Relaxed structures from a DFT study of interstitial Mo in GaAlSb2 (P-4m2)

They can include metastable forms and reference structures, such as a clean host or a free molecule. Learned potentials proposed many of the starting structures, and made any amorphous part.

A periodic cell (Al12Ga12MoSb24, charge +3, net moment 3 μB), relaxed in HSE06 with forces of up to 0.12 eV/Å left:
49
Lattice="-4.3383 -8.6766 -6.1288 4.3383 -8.6766 6.1288 -8.6766 4.3383 6.1288" pbc="T T T"
Mo -4.411 -8.669 -3.296
Al -6.5 -6.483 -3.102
Sb -2.183 -12.999 -1.57
Sb -2.215 -4.329 -1.604
Sb -2.175 -8.664 -1.477
Sb -6.469 -4.35 -1.537
Sb -6.469 -8.65 -1.413
Ga -4.309 -12.997 0.007
Ga -8.649 -4.309 -0.042
Ga -4.319 -4.328 -0.004
Ga -4.297 -8.67 0.153
Sb 0.015 -15.034 1.422
Sb 0.045 -2.287 1.422
Sb 0.014 -10.817 1.546
Sb -4.303 -6.453 1.55
Sb 0.012 -6.511 1.542
Sb -8.638 -6.445 1.514
Sb -8.652 -2.16 1.486
Sb -4.297 -2.139 1.488
Sb -4.297 -10.878 1.566
Al -6.491 -10.83 3.046
Al -10.819 -6.497 3.019
Al -10.81 -2.186 3.012
Al -6.479 -2.167 3.014
Al -2.143 -10.837 3.091
Al -6.476 -6.486 3.052
Al -2.15 -6.487 3.082
Al -2.18 -2.127 3.069
Sb -6.478 0.033 4.512
Sb -6.479 -12.997 4.581
Sb -6.429 -8.665 4.557
Sb -2.144 -8.661 4.595
Sb 2.167 -8.657 4.563
Sb -6.464 -4.314 4.554
Sb -2.109 -4.304 4.582
Ga -8.639 -8.443 5.932
Ga -8.687 -0.202 5.929
Ga -4.3 -8.651 6.124
Ga 0.013 -8.654 6.103
Ga -8.562 -4.328 6.133
Ga -4.303 -4.318 6.075
Ga -4.456 0.044 6.19
Sb -4.298 -6.473 7.604
Sb 0.025 -6.504 7.632
Sb -4.285 -2.168 7.608
Al -6.444 -6.48 9.14
Al -2.156 -6.458 9.144
Al -6.445 -2.147 9.143
Ga -4.331 -4.326 12.15

A periodic cell (Al12Ga12MoSb24, charge +5, net moment 1 μB), relaxed in HSE06 with forces of up to 0.11 eV/Å left:
49
Lattice="-4.3383 -8.6766 -6.1288 4.3383 -8.6766 6.1288 -8.6766 4.3383 6.1288" pbc="T T T"
Mo -4.347 -8.655 -3.19
Al -6.546 -6.451 -3.106
Sb -2.197 -13.012 -1.575
Sb -6.461 -4.324 -1.551
Sb -2.197 -4.31 -1.557
Sb -2.19 -8.666 -1.501
Sb -6.456 -8.633 -1.484
Ga -8.639 -4.308 -0.058
Ga -4.329 -12.996 -0.019
Ga -4.328 -4.319 -0.007
Ga -4.276 -8.672 0.163
Sb 0.043 -15.109 1.465
Sb -4.326 -10.888 1.542
Sb -8.63 -6.436 1.497
Sb -4.344 -6.448 1.531
Sb -8.626 -2.167 1.473
Sb -0.016 -2.203 1.462
Sb -4.333 -2.124 1.464
Sb 0.001 -10.833 1.566
Sb -0.008 -6.488 1.553
Al -6.502 -10.826 3.047
Al -10.789 -6.516 3.016
Al -6.481 -2.16 3.027
Al -10.753 -2.129 3.023
Al -2.173 -10.815 3.066
Al -6.498 -6.517 3.069
Al -2.187 -6.499 3.061
Al -2.242 -2.173 3.055
Sb -6.445 -4.321 4.537
Sb -6.438 0.046 4.509
Sb -6.456 -12.996 4.571
Sb -6.43 -8.688 4.585
Sb -2.163 -8.658 4.584
Sb 2.156 -8.656 4.573
Sb -2.135 -4.32 4.582
Ga -8.651 -8.434 5.923
Ga -8.636 -0.201 5.927
Ga -4.297 -8.649 6.13
Ga -0.007 -8.649 6.078
Ga -4.305 -4.345 6.092
Ga -8.453 -4.326 6.188
Ga -4.461 0.016 6.23
Sb -4.298 -6.487 7.615
Sb 0.015 -6.499 7.594
Sb -4.285 -2.196 7.614
Al -6.435 -6.482 9.147
Al -2.146 -6.455 9.133
Al -6.446 -2.16 9.134
Ga -4.309 -4.332 12.108

A periodic cell (Al12Ga12MoSb24, charge +6, net moment 2 μB), relaxed in HSE06 with forces of up to 0.11 eV/Å left:
49
Lattice="-4.3383 -8.6766 -6.1288 4.3383 -8.6766 6.1288 -8.6766 4.3383 6.1288" pbc="T T T"
Al -6.5 -6.577 -3.076
Al -2.189 -10.963 -2.967
Al -2.13 -6.375 -2.98
Sb -2.169 -8.658 -1.555
Sb -6.419 -4.354 -1.598
Sb -6.552 -8.676 -1.483
Sb -2.156 -4.238 -1.452
Sb -2.157 -13.1 -1.44
Ga -8.577 -4.38 -0.133
Ga -4.385 -8.682 -0.039
Ga -4.351 -4.352 0.014
Sb 0.062 -15.192 1.541
Sb -4.326 -10.834 1.531
Sb -0.005 -10.831 1.541
Sb -8.726 -6.514 1.522
Sb -4.342 -6.53 1.526
Sb -0.028 -6.524 1.533
Mo -10.83 -4.336 1.532
Sb -8.682 -2.212 1.493
Sb -4.343 -2.18 1.533
Sb 0.006 -2.135 1.543
Al -2.181 -10.812 3.047
Al -6.517 -6.47 3.041
Al -6.494 -10.799 3.054
Al -2.19 -6.52 3.06
Al -6.502 -2.244 3.066
Al -2.201 -2.132 3.086
Sb -6.519 -13.015 4.595
Sb -2.175 -8.673 4.637
Sb 2.081 -8.658 4.584
Sb -6.496 -8.635 4.593
Sb -6.465 -4.365 4.642
Sb -2.155 -4.333 4.588
Sb -6.524 -0.061 4.585
Ga 4.237 -8.674 6.032
Ga -0.034 -8.672 6.145
Ga -8.618 -8.646 6.112
Ga -4.362 -8.647 6.101
Ga -8.634 -4.34 6.094
Ga -4.29 -4.342 6.117
Ga -0.035 -4.331 6.116
Ga -8.631 -0.017 6.123
Ga -4.406 -0.048 6.106
Sb -4.302 -6.495 7.684
Sb 0.021 -6.489 7.674
Sb -4.325 -2.188 7.684
Al -6.491 -6.487 9.148
Al -6.515 -2.164 9.141
Al -2.141 -6.565 9.197

A periodic cell (Al12Ga12MoSb24, charge +2, net moment 4 μB), relaxed in HSE06:
49
Lattice="-4.3383 -8.6766 -6.1288 4.3383 -8.6766 6.1288 -8.6766 4.3383 6.1288" pbc="T T T"
Al -6.492 -6.584 -3.075
Al -2.167 -10.941 -2.921
Al -2.129 -6.457 -2.936
Sb -6.426 -4.372 -1.599
Sb -2.152 -13.111 -1.461
Sb -6.522 -8.689 -1.497
Sb -2.17 -8.695 -1.465
Sb -2.147 -4.288 -1.467
Ga -8.622 -4.385 -0.182
Ga -4.372 -8.692 0.033
Ga -4.335 -4.36 0.037
Sb 0.068 -15.229 1.534
Sb -4.326 -10.873 1.51
Sb 0.012 -10.876 1.527
Sb -8.734 -6.52 1.506
Sb -4.358 -6.523 1.533
Sb -0.011 -6.518 1.542
Mo -10.827 -4.365 1.524
Sb -8.706 -2.224 1.477
Sb -4.336 -2.188 1.529
Sb 0.033 -2.146 1.539
Al -6.518 -10.829 2.985
Al -2.167 -10.846 3.043
Al -6.532 -6.483 3.057
Al -2.187 -6.526 3.069
Al -6.518 -2.234 3.056
Al -2.177 -2.154 3.092
Sb -6.517 -13.038 4.456
Sb -6.525 -8.69 4.53
Sb 2.107 -8.704 4.549
Sb -6.54 -0.034 4.54
Sb -2.172 -8.702 4.589
Sb -6.51 -4.358 4.609
Sb -2.155 -4.352 4.574
Ga -8.613 -8.69 6.124
Ga -4.376 -8.695 6.06
Ga -0.024 -8.707 6.135
Ga -4.32 -4.362 6.098
Ga -0.022 -4.359 6.134
Ga -8.626 -0.02 6.142
Ga -4.406 -0.036 6.082
Ga -8.642 -4.351 6.161
Sb -4.33 -6.547 7.604
Sb 0.031 -6.535 7.628
Sb -4.359 -2.189 7.612
Al -2.16 -6.574 9.118
Al -6.478 -6.538 9.156
Al -6.501 -2.183 9.166
Ga -4.389 -4.353 12.111

A periodic cell (Al12Ga12MoSb24, charge +2, net moment 2 μB), relaxed in HSE06:
49
Lattice="-4.3383 -8.6766 -6.1288 4.3383 -8.6766 6.1288 -8.6766 4.3383 6.1288" pbc="T T T"
Al -6.483 -6.585 -3.079
Al -2.201 -10.895 -2.97
Sb -6.421 -4.371 -1.611
Sb -2.154 -13.078 -1.504
Sb -6.543 -8.693 -1.507
Sb -2.178 -8.678 -1.511
Sb -2.165 -4.324 -1.524
Ga -8.572 -4.347 -0.121
Ga -4.39 -8.709 0.006
Ga -4.326 -4.372 0.023
Sb 0.066 -15.235 1.51
Sb -4.335 -10.878 1.517
Sb 0.002 -10.873 1.505
Sb -8.738 -6.502 1.498
Sb -4.353 -6.541 1.517
Sb -0.017 -6.522 1.514
Mo -10.841 -4.36 1.514
Sb -8.664 -2.198 1.46
Sb -4.331 -2.196 1.517
Sb -0.002 -2.175 1.538
Al -2.166 -10.843 3.037
Al -6.533 -6.487 3.044
Al -6.5 -10.848 3.057
Al -2.183 -6.533 3.058
Al -10.771 -2.163 3.121
Al -6.505 -2.225 3.059
Al -2.188 -2.173 3.103
Sb -6.514 -8.674 4.544
Sb -6.531 -13.041 4.601
Sb -2.166 -8.699 4.583
Sb 2.087 -8.696 4.551
Sb -6.481 -4.361 4.599
Sb -2.155 -4.368 4.579
Sb -6.528 -0.041 4.561
Ga 4.225 -8.731 6.045
Ga -8.625 -8.691 6.103
Ga -4.357 -8.671 6.064
Ga -8.628 -4.353 6.12
Ga -4.307 -4.363 6.117
Ga -0.01 -4.357 6.125
Ga -8.655 -0.021 6.111
Ga -4.399 -0.041 6.109
Ga -0.038 -8.696 6.151
Sb -4.314 -6.533 7.643
Sb 0.027 -6.518 7.646
Sb -4.333 -2.198 7.65
Al -2.148 -6.554 9.184
Al -6.491 -6.534 9.153
Al -6.507 -2.179 9.157

A periodic cell (Al12Ga12MoSb24, charge +2, net moment 2 μB), relaxed in DD-RSH-CAM with forces of up to 0.13 eV/Å left:
49
Lattice="-4.3383 -8.6766 -6.1288 4.3383 -8.6766 6.1288 -8.6766 4.3383 6.1288" pbc="T T T"
Al -6.489 -6.587 -3.089
Al -2.221 -10.905 -3.009
Al -2.125 -6.422 -2.983
Sb -2.16 -8.653 -1.563
Sb -6.417 -4.373 -1.625
Sb -2.144 -13.058 -1.499
Sb -6.547 -8.691 -1.517
Sb -2.164 -4.271 -1.495
Ga -8.579 -4.388 -0.146
Ga -4.369 -8.717 -0.029
Ga -4.339 -4.374 0.029
Ga -0.068 -0.092 -0.048
Sb 0.077 -15.225 1.533
Sb -4.327 -10.873 1.507
Sb 0.006 -10.869 1.511
Sb -4.348 -6.556 1.506
Sb -8.731 -6.504 1.511
Sb -0.011 -6.542 1.526
Mo -10.865 -4.347 1.506
Sb -8.709 -2.238 1.48
Sb -4.361 -2.198 1.527
Sb -0.034 -2.222 1.565
Al -6.49 -10.823 3.041
Al -2.166 -10.84 3.034
Al -6.517 -6.486 3.04
Al -2.186 -6.538 3.053
Al -6.532 -2.227 3.06
Al -2.226 -2.176 3.107
Sb -6.504 -8.666 4.545
Sb -6.513 -13.017 4.564
Sb -2.166 -8.7 4.583
Sb 2.122 -8.672 4.57
Sb -6.471 -4.362 4.594
Sb -2.161 -4.372 4.573
Sb -6.528 -0.038 4.554
Ga -8.617 -8.692 6.108
Ga -4.353 -8.699 6.084
Ga -0.025 -8.702 6.144
Ga -8.626 -4.361 6.109
Ga -4.302 -4.379 6.129
Ga -0.008 -4.36 6.119
Ga -8.646 -0.045 6.119
Ga -4.401 -0.043 6.114
Sb 0.019 -6.523 7.646
Sb -4.315 -6.552 7.653
Sb -4.33 -2.201 7.654
Al -6.489 -6.498 9.161
Al -2.15 -6.547 9.187
Al -6.5 -2.163 9.168

A periodic cell (Al12Ga12MoSb24, charge +1, net moment 1 μB), relaxed in DD-RSH-CAM with forces of up to 0.13 eV/Å left:
49
Lattice="-4.3383 -8.6766 -6.1288 4.3383 -8.6766 6.1288 -8.6766 4.3383 6.1288" pbc="T T T"
Al -6.503 -6.583 -3.088
Al -2.218 -10.876 -3.027
Sb -6.429 -4.374 -1.617
Sb -2.152 -13.05 -1.533
Sb -6.547 -8.701 -1.523
Sb -2.163 -8.684 -1.529
Sb -2.149 -4.361 -1.547
Ga -8.555 -4.344 -0.089
Ga -4.372 -8.71 -0.019
Ga -4.315 -4.375 -0.004
Ga -0.089 -0.033 -0.002
Sb 0.021 -15.184 1.517
Sb -4.344 -10.874 1.518
Sb 0.011 -10.861 1.516
Sb -8.732 -6.489 1.507
Sb -4.349 -6.545 1.511
Sb -0.006 -6.534 1.52
Mo -10.857 -4.36 1.482
Sb -8.678 -2.205 1.478
Sb -4.341 -2.202 1.514
Sb -0.018 -2.21 1.532
Al -2.168 -10.845 3.033
Al -6.53 -6.49 3.034
Al -6.512 -2.225 3.048
Al -6.491 -10.863 3.086
Al -2.179 -6.536 3.051
Al -10.833 -2.188 3.065
Al -2.192 -2.178 3.08
Sb -6.503 -13.045 4.627
Sb -6.507 -8.667 4.55
Sb -2.173 -8.7 4.583
Sb 2.131 -8.696 4.565
Sb -6.477 -4.362 4.591
Sb -2.158 -4.366 4.571
Sb -6.512 -0.047 4.561
Ga -8.64 -8.676 6.102
Ga -4.355 -8.675 6.094
Ga -0.021 -8.698 6.138
Ga -8.634 -4.357 6.116
Ga -4.305 -4.358 6.13
Ga 0.001 -4.36 6.116
Ga -8.654 -0.038 6.106
Ga -4.388 -0.026 6.133
Sb -4.319 -6.527 7.662
Sb -0.001 -6.522 7.653
Sb -4.319 -2.194 7.669
Al -6.494 -6.538 9.177
Al -2.158 -6.54 9.209
Al -6.502 -2.181 9.171

A periodic cell (Al12Ga12MoSb24), relaxed in DD-RSH-CAM:
49
Lattice="-4.3383 -8.6766 -6.1288 4.3383 -8.6766 6.1288 -8.6766 4.3383 6.1288" pbc="T T T"
Al -2.177 -10.841 -3.05
Al -6.498 -6.528 -3.054
Sb -2.166 -13.003 -1.522
Sb -6.524 -8.678 -1.526
Sb -2.155 -8.657 -1.549
Sb -6.512 -4.349 -1.528
Sb -2.162 -4.346 -1.522
Ga -4.333 -13.018 0.014
Ga -4.341 -8.683 -0.021
Ga -8.69 -4.344 -0.028
Ga -4.333 -4.347 0.014
Ga -0.009 0.002 0.007
Sb -4.333 -10.839 1.53
Sb 0.009 -10.848 1.538
Sb -8.71 -6.533 1.54
Sb -4.342 -6.521 1.53
Sb 0.007 -6.51 1.528
Mo -10.849 -4.337 1.486
Sb -4.339 -2.18 1.541
Sb -8.685 -2.15 1.518
Sb 0.022 -15.154 1.554
Sb 0 -2.182 1.554
Al -6.503 -10.832 3.062
Al -2.169 -10.845 3.072
Al -6.524 -6.486 3.052
Al -2.165 -6.511 3.062
Al -10.827 -2.158 3.064
Al -6.521 -2.201 3.061
Al -2.17 -2.158 3.084
Sb -6.542 -13.021 4.538
Sb -6.516 -8.663 4.564
Sb -2.159 -8.676 4.596
Sb 2.172 -8.677 4.598
Sb -6.486 -4.346 4.602
Sb -2.159 -4.341 4.59
Sb -6.517 -0.023 4.569
Ga -8.656 -8.672 6.12
Ga -4.358 -8.675 6.097
Ga 0.003 -8.686 6.141
Ga -8.653 -4.343 6.129
Ga -4.314 -4.347 6.144
Ga -8.658 0.005 6.127
Ga -4.374 -0.004 6.114
Sb -4.329 -6.528 7.657
Sb 0.01 -6.518 7.665
Sb -4.337 -2.165 7.656
Al -6.491 -6.52 9.201
Al -2.158 -6.534 9.191
Al -6.499 -2.156 9.201

A periodic cell (Al12Ga12MoSb24, charge -1, net moment 1 μB), relaxed in DD-RSH-CAM:
49
Lattice="-4.3383 -8.6766 -6.1288 4.3383 -8.6766 6.1288 -8.6766 4.3383 6.1288" pbc="T T T"
Al -2.179 -10.791 -3.03
Al -6.485 -6.533 -3.049
Sb -2.157 -12.981 -1.528
Sb -6.5 -8.678 -1.506
Sb -2.144 -8.667 -1.486
Sb -6.512 -4.351 -1.515
Sb -2.151 -4.38 -1.522
Ga -8.714 -4.341 -0.067
Ga -4.321 -13.022 0.016
Ga -4.318 -8.67 0.028
Ga -4.32 -4.344 0.022
Ga 0.013 -8.671 0.064
Mo -10.85 -4.342 1.426
Sb -4.339 -10.846 1.54
Sb -8.729 -6.528 1.535
Sb -8.704 -2.154 1.514
Sb 0.028 -15.16 1.557
Sb 0.022 -10.864 1.562
Sb -4.362 -6.497 1.566
Sb 0.022 -6.482 1.557
Sb -4.337 -2.18 1.555
Sb 0.008 -2.17 1.556
Al -6.526 -10.844 3.025
Al -2.169 -10.852 3.078
Al -6.56 -6.475 3.064
Al -2.165 -6.498 3.07
Al -10.831 -2.218 3.082
Al -6.544 -2.197 3.056
Al -2.153 -2.151 3.09
Sb -6.532 -13.028 4.469
Sb -6.527 -8.677 4.544
Sb -6.524 -0.008 4.55
Sb -2.15 -8.673 4.593
Sb 2.197 -8.688 4.584
Sb -6.52 -4.333 4.614
Sb -2.163 -4.334 4.604
Ga -8.653 -13.011 6.101
Ga -8.654 -8.679 6.13
Ga -4.366 -8.698 6.078
Ga 0.027 -8.698 6.132
Ga -4.337 -4.347 6.135
Ga -8.653 0.021 6.138
Ga -4.378 0.017 6.097
Sb -4.344 -6.544 7.625
Sb -4.357 -2.153 7.626
Sb 0.025 -6.532 7.656
Al -2.168 -6.533 9.142
Al -6.477 -6.548 9.213
Al -6.488 -2.145 9.216

A periodic cell (Al12Ga12MoSb24, charge +4, net moment 2 μB), relaxed in DD-RSH-CAM:
49
Lattice="-4.3383 -8.6766 -6.1288 4.3383 -8.6766 6.1288 -8.6766 4.3383 6.1288" pbc="T T T"
Mo -4.368 -8.646 -3.17
Al -6.534 -6.451 -3.108
Sb -2.18 -13.013 -1.575
Sb -6.479 -4.325 -1.556
Sb -2.203 -4.308 -1.58
Sb -2.119 -8.665 -1.502
Sb -6.526 -8.649 -1.471
Ga -4.321 -12.999 -0.022
Ga -8.645 -4.3 -0.044
Ga -4.332 -4.306 -0.018
Ga -4.274 -8.659 0.091
Sb 0.017 -15.068 1.449
Sb -4.322 -10.865 1.525
Sb -4.322 -6.453 1.512
Sb 0.008 -6.516 1.549
Sb -8.628 -6.43 1.526
Sb 0.021 -2.26 1.453
Sb -8.647 -2.157 1.499
Sb -4.321 -2.127 1.487
Sb 0.01 -10.844 1.572
Al -6.491 -10.827 3.042
Al -10.815 -6.527 3.004
Al -6.472 -6.505 3.049
Al -2.17 -6.506 3.049
Al -6.483 -2.155 3.025
Al -10.785 -2.149 3.036
Al -2.173 -10.82 3.06
Al -2.207 -2.158 3.052
Sb -6.437 -4.32 4.533
Sb -6.464 0.044 4.517
Sb -6.47 -12.99 4.578
Sb -6.423 -8.674 4.562
Sb -2.159 -8.66 4.578
Sb 2.165 -8.655 4.581
Sb -2.122 -4.321 4.556
Ga -8.636 -8.457 5.933
Ga -8.669 -0.193 5.947
Ga -4.296 -8.65 6.13
Ga -0.004 -8.649 6.091
Ga -4.29 -4.332 6.078
Ga -8.479 -4.354 6.164
Ga -4.474 0.033 6.236
Sb -4.301 -6.476 7.62
Sb 0.007 -6.494 7.621
Sb -4.287 -2.188 7.625
Al -2.156 -6.454 9.147
Al -6.446 -2.162 9.147
Al -6.438 -6.475 9.154
Ga -4.313 -4.349 12.156

A periodic cell (Al12Ga12MoSb24, charge -2), relaxed in DD-RSH-CAM:
49
Lattice="-4.3383 -8.6766 -6.1288 4.3383 -8.6766 6.1288 -8.6766 4.3383 6.1288" pbc="T T T"
Al -6.396 -6.565 -3.128
Al -2.145 -7.109 -2.962
Al -2.206 -10.202 -2.924
Sb -2.134 -12.718 -1.627
Sb -2.099 -4.606 -1.648
Sb -6.436 -4.383 -1.583
Sb -6.463 -8.68 -1.527
Sb -2.181 -8.63 -0.828
Ga -8.634 -4.38 -0.153
Ga -4.265 -13.008 -0.046
Ga -0.025 -13.017 -0.026
Ga -4.227 -4.368 -0.047
Ga -4.511 -8.659 0.304
Ga 0.142 -8.64 0.355
Mo -10.847 -4.358 1.164
Sb 0.137 -15.177 1.518
Sb -8.846 -6.527 1.509
Sb -8.773 -2.205 1.464
Sb -4.314 -2.204 1.517
Sb 0.084 -2.167 1.515
Sb -4.392 -10.923 1.623
Sb 0.093 -10.932 1.633
Sb 0.053 -6.365 1.645
Sb -4.456 -6.404 1.662
Al -6.58 -2.226 2.972
Al -2.095 -2.144 3.029
Al -6.598 -10.868 3.054
Al -2.15 -10.849 3.07
Al -2.188 -6.483 3.081
Al -6.705 -6.438 3.074
Al 2.221 -6.334 3.145
Sb -6.541 -13.079 4.412
Sb -6.562 -8.668 4.527
Sb 2.183 -8.672 4.49
Sb -6.519 -0.037 4.484
Sb -2.149 -8.673 4.584
Sb -6.61 -4.307 4.637
Sb -2.166 -4.307 4.599
Ga -4.373 0.033 6.048
Ga -4.386 -8.733 6.056
Ga 0.052 -8.708 6.097
Ga 4.274 -8.688 6.051
Ga -4.374 -4.341 6.104
Ga -8.666 0.03 6.072
Sb -4.339 -6.557 7.582
Sb 0.076 -6.535 7.61
Sb -4.386 -2.137 7.595
Al -2.141 -6.56 9.073
Al -6.411 -6.651 9.264

A periodic cell (Al12Ga12MoSb24, charge +6), relaxed in DD-RSH-CAM:
49
Lattice="-4.3383 -8.6766 -6.1288 4.3383 -8.6766 6.1288 -8.6766 4.3383 6.1288" pbc="T T T"
Mo -4.357 -8.656 -3.122
Al -6.556 -6.404 -3.102
Sb -2.193 -8.658 -1.571
Sb -2.223 -13.022 -1.549
Sb -6.47 -8.615 -1.52
Sb -6.482 -4.304 -1.526
Sb -2.226 -4.285 -1.52
Ga -8.666 -4.308 -0.046
Ga -4.358 -4.295 0.027
Ga -4.316 -8.662 0.154
Sb 0.029 -15.153 1.494
Sb -4.335 -10.878 1.534
Sb -8.642 -6.443 1.501
Sb -4.356 -6.443 1.544
Sb -8.641 -2.167 1.488
Sb -0.035 -2.166 1.495
Sb -4.367 -2.103 1.508
Sb -0.027 -10.867 1.622
Sb -0.025 -6.471 1.597
Al -6.51 -10.823 3.047
Al -10.797 -6.558 3.018
Al -10.746 -2.078 3.044
Al -2.21 -10.801 3.09
Al -6.522 -6.552 3.075
Al -2.207 -6.499 3.081
Al -6.517 -2.172 3.053
Al -2.257 -2.198 3.069
Sb -6.491 -4.347 4.533
Sb -6.473 0.051 4.5
Sb -6.469 -12.995 4.568
Sb -6.448 -8.706 4.602
Sb -2.191 -8.65 4.6
Sb 2.115 -8.649 4.584
Sb -2.17 -4.325 4.6
Ga -8.67 -8.436 5.938
Ga -8.655 -0.205 5.942
Ga -4.318 -8.643 6.149
Ga -0.041 -8.641 6.101
Ga -4.345 -4.354 6.102
Ga -0.023 -4.325 6.124
Ga -8.42 -4.343 6.286
Ga -4.542 -0.004 6.264
Sb -4.326 -6.484 7.638
Sb -0.001 -6.495 7.621
Sb -4.298 -2.211 7.633
Al -2.168 -6.448 9.136
Al -6.449 -6.474 9.172
Al -6.456 -2.154 9.155
Ga -4.333 -4.329 12.084

A periodic cell (Al12Ga12MoSb24, charge +3, net moment 3 μB), relaxed in DD-RSH-CAM with forces of up to 0.12 eV/Å left:
49
Lattice="-4.3383 -8.6766 -6.1288 4.3383 -8.6766 6.1288 -8.6766 4.3383 6.1288" pbc="T T T"
Mo -4.412 -8.67 -3.289
Al -6.498 -6.483 -3.1
Sb -2.184 -12.999 -1.579
Sb -2.217 -4.328 -1.612
Sb -2.16 -8.666 -1.48
Sb -6.467 -4.349 -1.542
Sb -6.486 -8.648 -1.415
Ga -4.307 -12.998 0.008
Ga -8.648 -4.309 -0.044
Ga -4.317 -4.328 -0.003
Ga -4.298 -8.67 0.143
Sb 0.015 -15.023 1.42
Sb 0.042 -2.3 1.418
Sb -8.638 -6.443 1.522
Sb -8.653 -2.161 1.496
Sb -4.295 -2.137 1.496
Sb -4.297 -10.876 1.57
Sb 0.014 -10.819 1.556
Sb -4.301 -6.456 1.555
Sb 0.014 -6.51 1.551
Al -6.49 -10.831 3.046
Al -10.824 -6.497 3.017
Al -10.815 -2.186 3.011
Al -6.478 -2.167 3.013
Al -2.144 -10.836 3.09
Al -6.476 -6.487 3.051
Al -2.15 -6.487 3.082
Al -2.176 -2.127 3.069
Sb -6.465 -4.314 4.548
Sb -6.478 0.034 4.504
Sb -6.48 -12.997 4.577
Sb -6.428 -8.666 4.552
Sb -2.146 -8.66 4.589
Sb 2.168 -8.656 4.558
Sb -2.106 -4.304 4.575
Ga -8.64 -8.441 5.932
Ga -8.689 -0.205 5.927
Ga -4.3 -8.652 6.126
Ga 0.013 -8.653 6.101
Ga -8.56 -4.328 6.137
Ga -4.302 -4.318 6.071
Ga -4.463 0.044 6.192
Sb -4.298 -6.471 7.609
Sb 0.027 -6.505 7.64
Sb -4.285 -2.171 7.615
Al -6.444 -6.479 9.14
Al -2.156 -6.456 9.142
Al -6.445 -2.148 9.143
Ga -4.332 -4.326 12.155

A periodic cell (Al12Ga12MoSb24, charge +5, net moment 1 μB), relaxed in DD-RSH-CAM:
49
Lattice="-4.3383 -8.6766 -6.1288 4.3383 -8.6766 6.1288 -8.6766 4.3383 6.1288" pbc="T T T"
Mo -4.348 -8.655 -3.192
Al -6.539 -6.456 -3.104
Sb -2.199 -13.012 -1.585
Sb -6.455 -4.323 -1.557
Sb -2.199 -4.311 -1.565
Sb -2.173 -8.667 -1.5
Sb -6.473 -8.631 -1.477
Ga -8.636 -4.31 -0.062
Ga -4.326 -12.996 -0.018
Ga -4.325 -4.32 -0.004
Ga -4.278 -8.672 0.156
Sb 0.043 -15.088 1.454
Sb -4.327 -10.886 1.549
Sb -8.633 -6.434 1.507
Sb -4.344 -6.45 1.539
Sb -8.627 -2.17 1.481
Sb -0.017 -2.224 1.453
Sb -4.329 -2.122 1.471
Sb 0.002 -10.835 1.576
Sb -0.008 -6.486 1.56
Al -6.503 -10.827 3.048
Al -10.798 -6.514 3.014
Al -6.48 -2.158 3.026
Al -10.759 -2.134 3.023
Al -2.173 -10.816 3.065
Al -6.499 -6.518 3.069
Al -2.186 -6.498 3.059
Al -2.235 -2.165 3.056
Sb -6.451 -4.32 4.532
Sb -6.436 0.048 4.501
Sb -6.457 -12.996 4.567
Sb -6.43 -8.688 4.581
Sb -2.165 -8.657 4.578
Sb 2.159 -8.655 4.568
Sb -2.131 -4.317 4.574
Ga -8.655 -8.435 5.924
Ga -8.636 -0.201 5.924
Ga -4.297 -8.65 6.132
Ga -0.006 -8.648 6.075
Ga -4.305 -4.344 6.087
Ga -8.456 -4.328 6.194
Ga -4.463 0.016 6.233
Sb -4.299 -6.485 7.622
Sb 0.02 -6.5 7.603
Sb -4.286 -2.197 7.621
Al -6.436 -6.481 9.149
Al -2.144 -6.453 9.131
Al -6.448 -2.162 9.133
Ga -4.308 -4.333 12.115

A periodic cell (Al12Ga12MoSb24, charge +6, net moment 2 μB), relaxed in DD-RSH-CAM with forces of up to 0.14 eV/Å left:
49
Lattice="-4.3383 -8.6766 -6.1288 4.3383 -8.6766 6.1288 -8.6766 4.3383 6.1288" pbc="T T T"
Al -6.494 -6.579 -3.079
Al -2.189 -10.969 -2.959
Al -2.127 -6.366 -2.975
Sb -2.169 -8.656 -1.563
Sb -6.411 -4.355 -1.614
Sb -6.553 -8.675 -1.488
Sb -2.154 -4.231 -1.453
Sb -2.157 -13.108 -1.442
Ga -8.566 -4.382 -0.141
Ga -4.383 -8.683 -0.041
Ga -4.35 -4.353 0.014
Sb 0.068 -15.194 1.548
Sb -4.327 -10.833 1.539
Sb -0.005 -10.832 1.546
Sb -8.731 -6.512 1.53
Sb -4.343 -6.532 1.533
Sb -0.03 -6.523 1.537
Mo -10.83 -4.336 1.535
Sb -8.684 -2.215 1.499
Sb -4.344 -2.18 1.539
Sb 0.009 -2.131 1.551
Al -2.18 -10.81 3.047
Al -6.521 -6.469 3.037
Al -6.493 -10.801 3.059
Al -2.192 -6.521 3.061
Al -6.505 -2.246 3.064
Al -2.199 -2.13 3.084
Sb -6.521 -13.016 4.595
Sb -2.177 -8.673 4.632
Sb 2.072 -8.658 4.571
Sb -6.496 -8.633 4.584
Sb -6.465 -4.367 4.635
Sb -2.153 -4.332 4.577
Sb -6.524 -0.063 4.576
Ga 4.226 -8.672 6.025
Ga -0.037 -8.671 6.147
Ga -8.616 -8.65 6.114
Ga -4.364 -8.649 6.104
Ga -8.637 -4.341 6.092
Ga -4.288 -4.342 6.117
Ga -0.036 -4.331 6.117
Ga -8.63 -0.012 6.125
Ga -4.407 -0.047 6.108
Sb -4.3 -6.496 7.691
Sb 0.023 -6.488 7.683
Sb -4.323 -2.188 7.691
Al -6.492 -6.486 9.147
Al -6.518 -2.164 9.138
Al -2.139 -6.563 9.201
